Calculated properties

When cubic CdF6Na2Zn [Fm-3m, cubic] is calculated with optB88-vdW, the formation energy is -2.55 eV per atom.
When tetragonal AlCu2O2Se2Y [P4mm, tetragonal] (lattice fixed to that of YScCu2O2Se2) is calculated with DFT-PBEsol, the computed band gap is 0.00 eV.
We ran PET-OMAD-S+D3(BJ) (machine-learned potential) on cubic As4IrRh3Ti4 [P-43m, cubic] and found that its lowest optical phonon at the zone centre (negative if imaginary) is 114.0 cm⁻¹.
We ran DFT-PBEsol on monoclinic Ga6InP4Sb3 [Cm, monoclinic] (+1% [010] uniaxial strain) and found that its energy relative to the unstrained cell is 0.666 meV/atom and its uniaxial stress, positive in tension is 0.953 GPa.